Computed values

tungsten (110) surface, bare before adsorption, with 7.1 × 10¹⁴ H atoms/cm² adsorbed, reaction H(g) → H(surface), cell area 0.85 nm²
functional: r²SCAN+rVV10
remark: this method missed its lab check
mean energy of reaction for building up this coverage from zero: -3.19 eV

copper (111) surface, bare before adsorption, with 1.5 × 10¹⁴ Cl atoms/cm² adsorbed, reaction HCl(g) → Cl(surface) + 1/2 H2(g), cell area 0.66 nm²
functional: r²SCAN+rVV10
remark: this method missed its lab check
mean energy of reaction for building up this coverage from zero: -1.34 eV

restructured bare (001) surface of monoclinic HfO2 following exchange of 5.7 oxygen atoms per nm² for 2 F apiece, reaction O(surface) + 2 HF(g) → 2 F(surface) + H2O(g), cell area 1.05 nm²
functional: rev-vdW-DF2//r²SCAN+rVV10
remark: not checked against measurements
mean energy of reaction for building up this coverage from zero: -2.18 eV
mean reaction energy between 2.8 nm⁻² and this coverage: -1.80 eV

initially bare Si(100), with buckled dimers (p(2×2)), after adsorbing 3.4 F per nm², reaction 1/2 F2(g) → F(surface), 1.18 nm² cell
functional: HSE06//r²SCAN+rVV10
remark: r2SCAN+rVV10 missed its lab check on metals
mean energy of reaction for building up this coverage from zero: -4.78 eV
mean reaction energy between 1.7 nm⁻² and this coverage: -4.79 eV

initially bare AlN(10-10), after adsorbing 1.1 HF per nm², reaction HF(g) → HF(surface, split or whole), 0.93 nm² cell
functional: RPA@PBEsol//r²SCAN+rVV10
remark: not checked against measurements
mean energy of reaction for building up this coverage from zero: -3.50 eV

reconstructed, initially clean β-Ga2O3(010) slab with 2 Cl substituted for each of 2.9 O atoms per nm², reaction O(surface) + 2 HCl(g) → 2 Cl(surface) + H2O(g), cell area 1.37 nm²
functional: RPBE//r²SCAN+rVV10
remark: not checked against measurements; a rebuilt layer, which a real surface needn't reach
mean energy of reaction for building up this coverage from zero: -1.51 eV
mean reaction energy between 0.7 nm⁻² and this coverage: -1.33 eV

hydroxylated wurtzite ZnO(0001), with 5.6 bridging OH per nm², after replacing 0.9 OH per nm² by Br, reaction OH(surface) + 1/2 Br2(g) → Br(surface) + 1/2 O2(g) + 1/2 H2(g), 1.08 nm² cell
functional: HSE06//r²SCAN+rVV10
remark: not checked against measurements; a rebuilt layer, which a real surface needn't reach; the polar slab has an unscreened field
mean energy of reaction for building up this coverage from zero: 0.60 eV

H-terminated Si0.5Ge0.5(100)-(2×1) (one H per dimer atom) after adsorption of 13.1 O atoms/nm², reaction 1/2 O2(g) → O(surface), cell area 1.23 nm²
functional: rev-vdW-DF2//r²SCAN+rVV10
remark: r2SCAN+rVV10 missed its lab check on metals; a rebuilt layer, which a real surface needn't reach; one random arrangement of the alloy
mean energy of reaction for building up this coverage from zero: -3.70 eV
mean reaction energy between 6.5 nm⁻² and this coverage: -3.74 eV

initially bare bixbyite In2O3(111), after adsorbing 10.1 HCl per nm², reaction HCl(g) → HCl(surface, split or whole), 1.78 nm² cell
functional: RPA@PBEsol//r²SCAN+rVV10
remark: not checked against measurements; a rebuilt layer, which a real surface needn't reach
mean energy of reaction for building up this coverage from zero: -1.12 eV

initially bare rutile TiO2(110), after replacing 0.9 O per nm² by 2 Cl each, reaction O(surface) + Cl2(g) → 2 Cl(surface) + 1/2 O2(g), 1.15 nm² cell
functional: r²SCAN+rVV10
remark: not checked against measurements; a rebuilt layer, which a real surface needn't reach; sensitive to the slab's thickness
mean energy of reaction for building up this coverage from zero: -0.79 eV

TiN(100) slab, initially bare, with F surface coverage of 1.4 atoms per square nanometre, reaction HF(g) → F(surface) + 1/2 H2(g), cell area 0.71 nm²
functional: r²SCAN+rVV10
remark: not checked against measurements
mean energy of reaction for building up this coverage from zero: -1.85 eV

ruthenium (10-10) surface, bare before adsorption, with 6.5 × 10¹⁴ O atoms/cm² adsorbed, reaction H2O(g) → O(surface) + H2(g), cell area 0.92 nm²
functional: RPBE//r²SCAN+rVV10
remark: r2SCAN+rVV10 missed its lab check; r2SCAN+rVV10's magnetism here may be an artefact
mean energy of reaction for building up this coverage from zero: 0.06 eV

bare buckled-dimer Ge(100), p(2×2) cell, following hydrogen adsorption to 7.8 × 10¹⁴ cm⁻², reaction 1/2 H2(g) → H(surface), cell area 1.28 nm²
functional: rev-vdW-DF2//r²SCAN+rVV10
remark: r2SCAN+rVV10 missed its lab check on metals; a rebuilt layer, which a real surface needn't reach
mean energy of reaction for building up this coverage from zero: -0.35 eV
mean reaction energy between 6.2 nm⁻² and this coverage: 0.03 eV

Cl-covered cubic TaN(100) at a coverage of 5.2 Cl atoms/nm², starting from the clean surface, reaction 1/2 Cl2(g) → Cl(surface), cell area 0.77 nm²
functional: RPBE//r²SCAN+rVV10
remark: not checked against measurements; r2SCAN+rVV10's magnetism here may be an artefact; the starting surface has a lower form
mean energy of reaction for building up this coverage from zero: -2.32 eV
mean reaction energy between 2.6 nm⁻² and this coverage: -2.19 eV

4H-SiC(0001) surface with one OH on every topmost Si atom, after substitution of Cl for 3.1 OH per nm², reaction OH(surface) + 1/2 Cl2(g) → Cl(surface) + 1/2 O2(g) + 1/2 H2(g), cell area 0.98 nm²
functional: r²SCAN+rVV10
remark: this method missed its lab check on metals; on the hexagonally stacked one of this polytype's two terraces; the starting surface has a lower form
mean energy of reaction for building up this coverage from zero: 1.94 eV

molybdenum (110) surface, bare before adsorption, with 7.2 × 10¹⁴ F atoms/cm² adsorbed, reaction F(g) → F(surface), cell area 0.84 nm²
functional: r²SCAN+rVV10
remark: this method missed its lab check
mean energy of reaction for building up this coverage from zero: -5.24 eV

InP(110) slab, initially bare, with H surface coverage of 12.2 atoms per square nanometre, reaction 1/2 H2(g) → H(surface), cell area 1.47 nm²
functional: r²SCAN+rVV10
remark: this method missed its lab check on metals; a rebuilt layer, which a real surface needn't reach
mean energy of reaction for building up this coverage from zero: -0.04 eV
mean reaction energy between 10.9 nm⁻² and this coverage: 0.27 eV

aluminum (100) surface, bare before adsorption, with 3.1 × 10¹⁴ H atoms/cm² adsorbed, reaction 1/2 H2(g) → H(surface), cell area 1.27 nm²
functional: r²SCAN+rVV10
remark: this method missed its lab check
mean energy of reaction for building up this coverage from zero: -0.02 eV
mean reaction energy between 0.8 nm⁻² and this coverage: -0.04 eV

initially bare β-Si3N4(10-10), after replacing 2.3 N per nm² by 3 Cl each, reaction N(surface) + 3 HCl(g) → 3 Cl(surface) + NH3(g), 1.32 nm² cell
functional: r²SCAN+rVV10
remark: not checked against measurements; a rebuilt layer, which a real surface needn't reach
mean energy of reaction for building up this coverage from zero: -5.01 eV
mean reaction energy between 1.5 nm⁻² and this coverage: -3.43 eV

hydroxylated α-Al2O3(0001) with 15.3 bridging OH/nm², after substitution of 15.3 OH/nm² by Cl, reaction OH(surface) + 1/2 Cl2(g) → Cl(surface) + 1/2 O2(g) + 1/2 H2(g), cell area 1.37 nm²
functional: r²SCAN+rVV10
remark: not checked against measurements; a rebuilt layer, which a real surface needn't reach
mean energy of reaction for building up this coverage from zero: 2.14 eV

RuAl(110) slab, initially bare, with Cl surface coverage of 1.0 atoms per square nanometre, reaction HCl(g) → Cl(surface) + 1/2 H2(g), cell area 1.00 nm²
functional: rev-vdW-DF2//r²SCAN+rVV10
remark: r2SCAN+rVV10 missed its lab check; r2SCAN+rVV10's magnetism here may be an artefact
mean energy of reaction for building up this coverage from zero: -1.41 eV

F-modified α-quartz SiO2(0001) with F in place of 9.7 OH per nm², on a surface of 9.7 geminal silanols per nm², reaction OH(surface) + 1/2 F2(g) → F(surface) + 1/2 O2(g) + 1/2 H2(g), cell area 1.44 nm²
functional: r²SCAN+rVV10
remark: not checked against measurements
mean energy of reaction for building up this coverage from zero: -0.54 eV

GaN(0001), with OH on three in four of the top Ga atoms and H2O on the rest, after replacing 2.9 OH per nm² by Cl, reaction OH(surface) + HCl(g) → Cl(surface) + H2O(g), 1.05 nm² cell
functional: rev-vdW-DF2//r²SCAN+rVV10
remark: not checked against measurements; the polar slab has an unscreened field; the starting surface has a lower form
mean energy of reaction for building up this coverage from zero: -0.53 eV
mean reaction energy between 1.0 nm⁻² and this coverage: -0.49 eV

F-substituted fluorinated rutile SnO2(110) (3.1 O/nm² replaced, 2 F per O, starting from 4.7 terminal and 4.7 bridge-bonded F/nm²), reaction O(surface) + F2(g) → 2 F(surface) + 1/2 O2(g), cell area 1.29 nm²
functional: rev-vdW-DF2//r²SCAN+rVV10
remark: not checked against measurements; a rebuilt layer, which a real surface needn't reach; sensitive to the slab's thickness
mean energy of reaction for building up this coverage from zero: -3.27 eV